Relaxed structures from a DFT study of interstitial C at the coherent twin boundary on (111) in Ag (Fm-3m)

They can include metastable forms, forms that only their symmetry keeps from distorting, and reference structures, such as a clean host or a free molecule. Many lattices were held, and may come from another functional. Learned potentials proposed many of the starting structures, and made any amorphous part.

A periodic cell with the fault and a point defect at one site (168 Ag and 1 C atoms), relaxed in r2SCAN:
169
Lattice="8.7106 -5.0291 0 0 10.0582 0 0 0 33.2291" pbc="T T T"
Ag 5.808 -3.353 2.326
Ag 8.699 -3.35 2.319
Ag 4.361 -0.851 2.319
Ag 7.258 -0.837 2.335
Ag 2.905 1.676 2.309
Ag 5.821 1.679 2.319
Ag 1.444 4.201 2.319
Ag 4.365 4.201 2.319
Ag 7.262 4.192 2.335
Ag 0.001 6.705 2.326
Ag 2.905 6.703 2.335
Ag 1.449 9.207 2.319
Ag 1.381 0.796 4.649
Ag 4.429 0.796 4.649
Ag 2.905 3.436 4.649
Ag 5.82 -1.688 4.71
Ag 8.701 -1.67 4.712
Ag 7.276 0.833 4.71
Ag 8.7 3.341 4.71
Ag 5.819 3.359 4.712
Ag 1.449 5.883 4.71
Ag 4.361 5.883 4.71
Ag 7.244 5.863 4.71
Ag 2.905 8.369 4.712
C 2.905 1.676 5.935
Ag 7.239 -2.506 7.105
Ag 5.816 -0.005 7.107
Ag 8.694 0.014 7.105
Ag 7.281 2.523 7.105
Ag 2.905 5.038 7.107
Ag 5.827 5.043 7.105
Ag 8.704 5.024 7.107
Ag 1.45 7.521 7.105
Ag 4.36 7.521 7.105
Ag 2.905 -0.096 7.191
Ag 1.37 2.562 7.191
Ag 4.439 2.562 7.191
Ag 7.271 -4.179 9.488
Ag 5.792 -1.673 9.488
Ag 8.689 -1.663 9.502
Ag 1.45 0.836 9.518
Ag 4.36 0.836 9.518
Ag 7.249 0.85 9.488
Ag 2.905 3.356 9.518
Ag 5.831 3.366 9.502
Ag 1.448 5.852 9.488
Ag 4.362 5.852 9.488
Ag 0.017 8.385 9.488
Ag 2.905 8.355 9.502
Ag 5.808 -3.353 11.85
Ag 1.457 -0.842 11.871
Ag 4.352 -0.842 11.871
Ag 7.252 -0.834 11.859
Ag 0.001 1.681 11.871
Ag 2.905 1.676 11.88
Ag 5.809 1.681 11.871
Ag 1.448 4.189 11.871
Ag 4.361 4.189 11.871
Ag 7.268 4.195 11.859
Ag 0.001 6.705 11.85
Ag 2.905 6.696 11.859
Ag 7.258 -2.514 14.228
Ag 0.002 0 14.233
Ag 2.905 -0.001 14.242
Ag 5.808 0 14.233
Ag 1.453 2.515 14.242
Ag 4.357 2.515 14.242
Ag 7.262 2.515 14.228
Ag 0 5.031 14.228
Ag 2.905 5.028 14.233
Ag 5.81 5.031 14.228
Ag 1.452 7.541 14.228
Ag 4.357 7.541 14.228
Ag 7.26 -4.19 16.599
Ag 5.807 -1.677 16.599
Ag 1.452 0.837 16.606
Ag 4.357 0.837 16.606
Ag 7.26 0.839 16.599
Ag 0 3.353 16.6
Ag 2.905 3.353 16.606
Ag 5.81 3.353 16.6
Ag 1.452 5.866 16.599
Ag 4.357 5.866 16.599
Ag 0.002 8.381 16.599
Ag 2.905 8.38 16.6
Ag 5.808 -3.353 18.967
Ag 1.454 -0.84 18.97
Ag 4.356 -0.84 18.97
Ag 7.259 -0.838 18.97
Ag 0.001 1.677 18.97
Ag 2.905 1.676 18.971
Ag 5.809 1.677 18.97
Ag 1.452 4.191 18.97
Ag 4.358 4.191 18.97
Ag 7.261 4.191 18.97
Ag 0.001 6.705 18.967
Ag 2.905 6.704 18.97
Ag 4.357 -2.516 21.338
Ag 7.259 -2.515 21.338
Ag 0.003 0.001 21.337
Ag 2.905 -0.001 21.336
Ag 5.806 0.001 21.337
Ag 1.452 2.515 21.336
Ag 4.357 2.515 21.336
Ag 7.261 2.514 21.338
Ag 0.001 5.03 21.338
Ag 2.905 5.027 21.337
Ag 5.809 5.03 21.338
Ag 1.453 7.543 21.338
Ag 7.261 -4.19 23.711
Ag 2.905 -1.675 23.709
Ag 5.807 -1.677 23.711
Ag 1.453 0.838 23.709
Ag 4.357 0.838 23.709
Ag 7.259 0.839 23.711
Ag 0.002 3.352 23.709
Ag 2.905 3.352 23.709
Ag 5.807 3.352 23.709
Ag 1.452 5.866 23.711
Ag 4.357 5.866 23.711
Ag 0.002 8.382 23.711
Ag 7.26 -2.513 26.083
Ag 0.002 0 26.082
Ag 2.905 0 26.078
Ag 5.807 0 26.082
Ag 1.453 2.514 26.078
Ag 4.356 2.514 26.078
Ag 7.261 2.516 26.083
Ag 0 5.029 26.083
Ag 2.905 5.028 26.082
Ag 5.81 5.029 26.083
Ag 1.454 7.542 26.083
Ag 4.356 7.542 26.083
Ag 1.455 -0.838 28.449
Ag 4.355 -0.838 28.449
Ag 0.002 1.678 28.449
Ag 2.905 1.676 28.445
Ag 5.807 1.678 28.449
Ag 1.452 4.189 28.449
Ag 4.357 4.189 28.449
Ag 5.808 -3.353 28.451
Ag 7.258 -0.837 28.455
Ag 7.262 4.192 28.455
Ag 0.001 6.705 28.451
Ag 2.905 6.703 28.455
Ag 7.262 -4.188 30.82
Ag 2.905 -1.678 30.821
Ag 5.804 -1.677 30.82
Ag 1.454 0.839 30.816
Ag 4.355 0.839 30.816
Ag 7.258 0.841 30.82
Ag 0 3.353 30.821
Ag 2.905 3.351 30.816
Ag 5.809 3.353 30.821
Ag 1.451 5.864 30.82
Ag 4.359 5.864 30.82
Ag 0.005 8.381 30.82
Ag 7.255 -2.509 33.188
Ag 0.003 0.001 33.184
Ag 2.905 -0.002 33.184
Ag 5.807 0.001 33.184
Ag 8.704 0.001 33.188
Ag 1.451 2.515 33.184
Ag 4.358 2.515 33.184
Ag 7.265 2.52 33.188
Ag 2.905 5.027 33.184
Ag 5.816 5.03 33.188
Ag 1.456 7.536 33.188
Ag 4.354 7.536 33.188

A periodic cell with the fault and a point defect at one site (168 Ag and 1 C atoms), relaxed in r2SCAN:
169
Lattice="8.7106 -5.0291 0 0 10.0582 0 0 0 33.2291" pbc="T T T"
Ag 5.812 -3.351 2.329
Ag 4.359 -0.84 2.333
Ag 7.26 -0.842 2.329
Ag 5.805 1.678 2.329
Ag 1.453 4.193 2.333
Ag 4.357 4.187 2.329
Ag 7.258 4.189 2.333
Ag 0.004 6.707 2.329
Ag 2.902 6.707 2.329
Ag 1.453 -0.822 2.373
Ag 0.016 1.668 2.373
Ag 2.891 1.668 2.373
Ag 5.819 -1.683 4.705
Ag 8.701 -1.65 4.695
Ag 4.385 0.834 4.695
Ag 7.26 0.838 4.686
Ag 5.798 3.346 4.705
Ag 8.695 3.33 4.695
Ag 2.916 3.379 4.695
Ag 1.453 5.879 4.705
Ag 4.357 5.867 4.686
Ag 7.232 5.864 4.695
Ag 2.922 8.359 4.695
Ag 1.453 0.838 4.829
Ag 4.482 -2.586 7.103
Ag 7.312 -2.545 7.103
Ag 3.231 -0.188 7.103
Ag 5.933 -0.073 7.103
C 1.453 0.838 7.103
Ag 7.135 2.443 7.103
Ag 4.305 2.484 7.103
Ag 1.453 2.891 7.103
Ag 8.386 4.841 7.103
Ag 5.684 4.956 7.103
Ag 0.002 5.173 7.103
Ag 2.904 5.173 7.103
Ag 1.453 7.603 7.103
Ag 1.453 0.838 9.376
Ag 5.819 -1.683 9.5
Ag 8.701 -1.65 9.51
Ag 4.385 0.834 9.51
Ag 7.26 0.838 9.519
Ag 5.798 3.346 9.5
Ag 8.695 3.33 9.51
Ag 2.916 3.379 9.51
Ag 1.453 5.879 9.5
Ag 4.357 5.867 9.519
Ag 7.232 5.864 9.51
Ag 2.922 8.359 9.51
Ag 1.453 -0.822 11.832
Ag 0.016 1.668 11.832
Ag 2.891 1.668 11.832
Ag 5.812 -3.351 11.877
Ag 4.359 -0.84 11.873
Ag 7.26 -0.842 11.877
Ag 5.805 1.678 11.877
Ag 1.453 4.193 11.873
Ag 4.357 4.187 11.877
Ag 7.258 4.189 11.873
Ag 0.004 6.707 11.877
Ag 2.902 6.707 11.877
Ag 4.359 -2.514 14.238
Ag 7.268 -2.519 14.23
Ag 0.004 0.001 14.228
Ag 2.902 0.001 14.228
Ag 5.809 -0.003 14.238
Ag 1.453 2.511 14.228
Ag 4.349 2.51 14.23
Ag 7.258 2.515 14.238
Ag 0.003 5.03 14.238
Ag 2.903 5.03 14.238
Ag 5.808 5.026 14.238
Ag 1.453 7.553 14.23
Ag 7.261 -4.192 16.602
Ag 2.905 -1.675 16.602
Ag 5.811 -1.678 16.604
Ag 1.453 0.838 16.601
Ag 4.356 0.837 16.602
Ag 7.26 0.838 16.604
Ag 0.003 3.352 16.602
Ag 2.904 3.352 16.602
Ag 5.806 3.351 16.604
Ag 1.453 5.87 16.604
Ag 4.357 5.867 16.604
Ag 0.001 8.383 16.602
Ag 5.808 -3.354 18.975
Ag 1.453 -0.839 18.972
Ag 4.356 -0.838 18.974
Ag 7.261 -0.838 18.975
Ag 0.001 1.676 18.972
Ag 2.905 1.676 18.972
Ag 5.809 1.675 18.975
Ag 1.453 4.19 18.974
Ag 4.356 4.191 18.975
Ag 7.261 4.191 18.974
Ag 0 6.705 18.975
Ag 2.906 6.705 18.975
Ag 4.356 -2.515 21.344
Ag 7.262 -2.516 21.343
Ag 0.001 0 21.343
Ag 2.905 0 21.343
Ag 5.808 0.001 21.344
Ag 1.453 2.515 21.343
Ag 4.355 2.513 21.343
Ag 7.261 2.514 21.344
Ag 0.001 5.028 21.344
Ag 2.906 5.028 21.344
Ag 5.809 5.03 21.344
Ag 1.453 7.546 21.343
Ag 7.261 -4.192 23.717
Ag 2.905 -1.676 23.717
Ag 5.809 -1.677 23.717
Ag 1.453 0.838 23.717
Ag 4.356 0.838 23.717
Ag 7.26 0.838 23.717
Ag 0.002 3.352 23.717
Ag 2.904 3.352 23.717
Ag 5.808 3.352 23.717
Ag 1.453 5.868 23.717
Ag 4.357 5.867 23.717
Ag 0.001 8.382 23.717
Ag 4.356 -2.515 26.091
Ag 7.262 -2.516 26.092
Ag 0.001 0 26.092
Ag 2.905 0 26.092
Ag 5.808 0.001 26.091
Ag 1.453 2.515 26.092
Ag 4.355 2.513 26.092
Ag 7.261 2.514 26.091
Ag 0.001 5.028 26.091
Ag 2.906 5.028 26.091
Ag 5.809 5.03 26.091
Ag 1.453 7.546 26.092
Ag 5.808 -3.354 28.46
Ag 1.453 -0.839 28.462
Ag 4.356 -0.838 28.461
Ag 7.261 -0.838 28.46
Ag 0.001 1.676 28.462
Ag 2.905 1.676 28.462
Ag 5.809 1.675 28.46
Ag 1.453 4.19 28.461
Ag 4.356 4.191 28.46
Ag 7.261 4.191 28.461
Ag 0 6.705 28.46
Ag 2.906 6.705 28.46
Ag 7.261 -4.192 30.832
Ag 2.905 -1.675 30.832
Ag 5.811 -1.678 30.83
Ag 1.453 0.838 30.833
Ag 4.356 0.837 30.832
Ag 7.26 0.838 30.83
Ag 0.003 3.352 30.832
Ag 2.904 3.352 30.832
Ag 5.806 3.351 30.83
Ag 1.453 5.87 30.83
Ag 4.357 5.867 30.83
Ag 0.001 8.383 30.832
Ag 4.359 -2.514 33.197
Ag 7.268 -2.519 33.204
Ag 0.004 0.001 33.207
Ag 2.902 0.001 33.207
Ag 5.809 -0.003 33.197
Ag 1.453 2.511 33.207
Ag 4.349 2.51 33.204
Ag 7.258 2.515 33.197
Ag 0.003 5.03 33.197
Ag 2.903 5.03 33.197
Ag 5.808 5.026 33.197
Ag 1.453 7.553 33.204

A periodic cell with the fault and a point defect at one site (168 Ag and 1 C atoms), relaxed in r2SCAN:
169
Lattice="8.7106 -5.0291 0 0 10.0582 0 0 0 33.2291" pbc="T T T"
Ag 5.796 -3.346 2.341
Ag 1.533 -0.885 2.272
Ag 4.375 -0.844 2.343
Ag 7.255 -0.819 2.343
Ag 2.916 1.683 2.341
Ag 5.794 1.663 2.343
Ag 0.001 1.768 2.272
Ag 7.18 4.145 2.272
Ag 1.457 4.21 2.343
Ag 4.338 4.185 2.343
Ag 0.001 6.691 2.341
Ag 2.919 6.692 2.343
C 0.001 0 3.536
Ag 2.916 -1.683 4.737
Ag 5.794 -1.664 4.737
Ag 4.375 0.844 4.737
Ag 7.256 0.819 4.737
Ag 5.796 3.346 4.737
Ag 0.001 3.366 4.737
Ag 2.919 3.365 4.737
Ag 1.457 5.848 4.737
Ag 4.338 5.873 4.737
Ag 7.182 -4.146 4.803
Ag 1.531 0.883 4.803
Ag 0.001 8.291 4.803
Ag 4.357 -2.515 7.117
Ag 7.255 -2.501 7.133
Ag 0.001 0 7.141
Ag 2.918 -0.003 7.133
Ag 5.808 0 7.126
Ag 1.457 2.528 7.133
Ag 4.356 2.514 7.117
Ag 7.251 2.504 7.133
Ag 0.001 5.029 7.117
Ag 2.905 5.029 7.126
Ag 5.794 5.026 7.133
Ag 1.462 7.533 7.133
Ag 7.259 -4.19 9.494
Ag 2.906 -1.678 9.496
Ag 5.803 -1.675 9.5
Ag 1.454 0.839 9.494
Ag 4.36 0.842 9.5
Ag 7.262 0.833 9.5
Ag 0.001 3.355 9.496
Ag 2.91 3.354 9.5
Ag 5.806 3.351 9.496
Ag 1.451 5.862 9.5
Ag 4.352 5.871 9.5
Ag 0.001 8.38 9.494
Ag 5.809 -3.354 11.863
Ag 1.452 -0.838 11.861
Ag 4.355 -0.837 11.866
Ag 7.259 -0.841 11.866
Ag 0.001 1.676 11.861
Ag 2.903 1.676 11.863
Ag 5.81 1.677 11.866
Ag 1.453 4.189 11.866
Ag 4.358 4.192 11.866
Ag 7.26 4.191 11.861
Ag 0.001 6.707 11.863
Ag 2.902 6.706 11.866
Ag 4.357 -2.515 14.23
Ag 7.261 -2.516 14.233
Ag 0.001 0 14.233
Ag 2.903 0 14.233
Ag 5.808 0 14.233
Ag 1.452 2.513 14.233
Ag 4.356 2.514 14.23
Ag 7.261 2.516 14.233
Ag 0.001 5.029 14.23
Ag 2.905 5.029 14.233
Ag 5.81 5.029 14.233
Ag 1.452 7.545 14.233
Ag 7.26 -4.191 16.602
Ag 2.905 -1.677 16.6
Ag 5.808 -1.677 16.599
Ag 1.453 0.838 16.602
Ag 4.356 0.838 16.599
Ag 7.26 0.838 16.599
Ag 0.001 3.353 16.6
Ag 2.904 3.352 16.599
Ag 5.807 3.352 16.6
Ag 1.453 5.868 16.599
Ag 4.357 5.867 16.599
Ag 0.001 8.382 16.602
Ag 5.809 -3.353 18.969
Ag 1.453 -0.839 18.968
Ag 4.357 -0.838 18.969
Ag 7.259 -0.839 18.969
Ag 0.001 1.677 18.968
Ag 2.904 1.676 18.969
Ag 5.809 1.676 18.969
Ag 1.454 4.19 18.969
Ag 4.356 4.191 18.969
Ag 7.259 4.19 18.968
Ag 0.001 6.706 18.969
Ag 2.904 6.705 18.969
Ag 4.356 -2.515 21.337
Ag 7.26 -2.515 21.337
Ag 0.001 0 21.334
Ag 2.904 0 21.337
Ag 5.808 0 21.339
Ag 1.452 2.514 21.337
Ag 4.356 2.514 21.337
Ag 7.26 2.515 21.337
Ag 0.001 5.029 21.337
Ag 2.905 5.029 21.339
Ag 5.809 5.029 21.337
Ag 1.453 7.544 21.337
Ag 7.26 -4.191 23.706
Ag 2.904 -1.676 23.709
Ag 5.808 -1.677 23.71
Ag 1.452 0.838 23.706
Ag 4.356 0.838 23.71
Ag 7.26 0.838 23.71
Ag 0.001 3.352 23.709
Ag 2.905 3.352 23.71
Ag 5.809 3.353 23.709
Ag 1.452 5.867 23.71
Ag 4.356 5.867 23.71
Ag 0.001 8.382 23.706
Ag 4.355 -2.514 26.083
Ag 7.26 -2.516 26.08
Ag 0.001 0 26.076
Ag 2.903 0.001 26.08
Ag 5.808 0 26.082
Ag 1.453 2.513 26.08
Ag 4.358 2.515 26.083
Ag 7.261 2.515 26.08
Ag 0.001 5.027 26.083
Ag 2.905 5.029 26.082
Ag 5.809 5.03 26.08
Ag 1.451 7.544 26.08
Ag 1.452 -0.838 28.446
Ag 4.355 -0.836 28.449
Ag 7.258 -0.841 28.449
Ag 0.001 1.675 28.446
Ag 5.811 1.676 28.449
Ag 1.454 4.188 28.449
Ag 4.358 4.193 28.449
Ag 7.261 4.191 28.446
Ag 2.902 6.705 28.449
Ag 5.807 -3.352 28.45
Ag 2.905 1.677 28.45
Ag 0.001 6.704 28.45
Ag 7.258 -4.19 30.815
Ag 2.903 -1.676 30.814
Ag 5.8 -1.675 30.819
Ag 1.455 0.839 30.815
Ag 4.361 0.844 30.819
Ag 7.262 0.831 30.819
Ag 0.001 3.351 30.814
Ag 2.912 3.354 30.819
Ag 5.809 3.353 30.814
Ag 1.45 5.86 30.819
Ag 4.351 5.873 30.819
Ag 0.001 8.379 30.815
Ag 4.353 -2.513 33.195
Ag 7.249 -2.504 33.177
Ag 0.001 0 33.167
Ag 2.919 0.004 33.177
Ag 5.808 0 33.187
Ag 1.463 2.525 33.177
Ag 4.36 2.516 33.195
Ag 7.256 2.5 33.177
Ag 0.001 5.025 33.195
Ag 2.905 5.029 33.187
Ag 5.794 5.033 33.177
Ag 1.457 7.529 33.177

A periodic cell with the fault and a point defect at one site (168 Ag and 1 C atoms), relaxed in r2SCAN:
169
Lattice="8.7106 -5.0291 0 0 10.0582 0 0 0 33.2291" pbc="T T T"
Ag 5.807 -3.353 2.343
Ag 1.452 -0.838 2.343
Ag 4.354 -0.838 2.343
Ag 7.258 -0.838 2.343
Ag 0 1.677 2.343
Ag 2.903 1.677 2.344
Ag 5.806 1.677 2.343
Ag 1.451 4.191 2.343
Ag 4.355 4.191 2.343
Ag 7.259 4.192 2.343
Ag 0 6.706 2.343
Ag 2.903 6.705 2.343
Ag 7.259 -4.191 4.711
Ag 2.903 -1.676 4.71
Ag 5.807 -1.676 4.711
Ag 1.451 0.838 4.71
Ag 4.356 0.838 4.71
Ag 7.259 0.838 4.711
Ag 0 3.353 4.71
Ag 2.903 3.353 4.71
Ag 5.806 3.353 4.71
Ag 1.452 5.868 4.711
Ag 4.355 5.868 4.711
Ag 0 8.382 4.711
Ag 4.357 -2.512 7.084
Ag 7.26 -2.517 7.084
Ag 0 0 7.084
Ag 2.903 0.001 7.081
Ag 5.807 0 7.084
Ag 1.452 2.514 7.081
Ag 4.354 2.514 7.081
Ag 7.258 2.512 7.084
Ag 0.002 5.03 7.084
Ag 2.903 5.029 7.084
Ag 5.804 5.03 7.084
Ag 1.45 7.546 7.084
Ag 2.903 -1.675 9.453
Ag 5.814 -1.677 9.456
Ag 1.45 0.838 9.454
Ag 4.357 0.838 9.454
Ag 7.263 0.833 9.456
Ag 0.001 3.352 9.453
Ag 2.903 3.355 9.454
Ag 5.806 3.352 9.453
Ag 8.703 3.352 9.456
Ag 1.454 5.874 9.456
Ag 4.353 5.874 9.456
Ag 7.254 5.862 9.456
Ag 5.807 -3.353 11.825
Ag 8.696 -3.356 11.815
Ag 4.365 -0.849 11.815
Ag 7.261 -0.84 11.833
Ag 2.903 1.677 11.807
Ag 5.821 1.673 11.815
Ag 1.447 4.205 11.815
Ag 4.359 4.205 11.815
Ag 7.256 4.19 11.833
Ag 0 6.706 11.825
Ag 2.903 6.709 11.833
Ag 1.441 9.209 11.815
Ag 2.903 -0.091 14.142
Ag 1.372 2.561 14.142
Ag 4.434 2.561 14.142
Ag 7.24 -2.509 14.211
Ag 5.817 -0.006 14.21
Ag 8.696 0.013 14.211
Ag 7.277 2.52 14.211
Ag 2.903 5.042 14.21
Ag 5.821 5.042 14.211
Ag 8.7 5.023 14.21
Ag 1.447 7.525 14.211
Ag 4.359 7.525 14.211
C 2.903 1.677 15.408
Ag 5.821 -1.689 16.605
Ag 8.7 -1.67 16.606
Ag 7.277 0.833 16.605
Ag 8.696 3.34 16.605
Ag 5.817 3.359 16.606
Ag 1.447 5.886 16.605
Ag 4.359 5.886 16.605
Ag 7.24 5.862 16.605
Ag 2.903 8.37 16.606
Ag 1.372 0.793 16.674
Ag 4.434 0.793 16.674
Ag 2.903 3.445 16.674
Ag 5.807 -3.353 18.991
Ag 8.696 -3.349 19.001
Ag 4.359 -0.852 19.001
Ag 7.256 -0.836 18.982
Ag 2.903 1.677 19.008
Ag 5.821 1.68 19.001
Ag 1.441 4.202 19.001
Ag 4.365 4.202 19.001
Ag 7.261 4.193 18.982
Ag 0 6.706 18.991
Ag 2.903 6.703 18.982
Ag 1.447 9.206 19.001
Ag 7.254 -2.509 21.359
Ag 0.001 0.001 21.363
Ag 2.903 -0.001 21.362
Ag 5.806 0.001 21.363
Ag 8.703 0.001 21.359
Ag 1.45 2.516 21.362
Ag 4.357 2.516 21.362
Ag 7.263 2.52 21.359
Ag 2.903 5.028 21.363
Ag 5.814 5.03 21.359
Ag 1.454 7.537 21.359
Ag 4.353 7.537 21.359
Ag 7.26 -4.188 23.732
Ag 2.903 -1.676 23.731
Ag 5.804 -1.676 23.732
Ag 1.452 0.839 23.735
Ag 4.354 0.839 23.735
Ag 7.258 0.841 23.732
Ag 0 3.353 23.731
Ag 2.903 3.352 23.735
Ag 5.807 3.353 23.731
Ag 1.45 5.865 23.732
Ag 4.357 5.865 23.732
Ag 0.002 8.382 23.732
Ag 4.355 -2.514 26.105
Ag 7.259 -2.514 26.105
Ag 0 0 26.105
Ag 2.903 0 26.106
Ag 5.806 0 26.105
Ag 1.451 2.515 26.106
Ag 4.356 2.515 26.106
Ag 7.259 2.515 26.105
Ag 0 5.029 26.105
Ag 2.903 5.029 26.105
Ag 5.807 5.029 26.105
Ag 1.452 7.544 26.105
Ag 5.807 -3.353 28.472
Ag 1.451 -0.837 28.473
Ag 4.355 -0.837 28.473
Ag 7.259 -0.838 28.473
Ag 0 1.676 28.473
Ag 2.903 1.677 28.472
Ag 5.806 1.676 28.473
Ag 1.452 4.191 28.473
Ag 4.354 4.191 28.473
Ag 7.258 4.191 28.473
Ag 0 6.706 28.472
Ag 2.903 6.707 28.473
Ag 7.259 -4.191 30.84
Ag 2.903 -1.674 30.84
Ag 5.807 -1.676 30.84
Ag 1.452 0.839 30.839
Ag 4.355 0.839 30.839
Ag 7.259 0.839 30.84
Ag 0.002 3.352 30.84
Ag 2.903 3.353 30.839
Ag 5.805 3.352 30.84
Ag 1.451 5.867 30.84
Ag 4.355 5.867 30.84
Ag 0 8.382 30.84
Ag 4.355 -2.514 33.205
Ag 7.259 -2.515 33.205
Ag 0.002 0.001 33.205
Ag 2.903 0 33.206
Ag 5.805 0.001 33.205
Ag 1.452 2.515 33.206
Ag 4.355 2.515 33.206
Ag 7.259 2.515 33.205
Ag 0 5.029 33.205
Ag 2.903 5.027 33.205
Ag 5.807 5.029 33.205
Ag 1.451 7.544 33.205
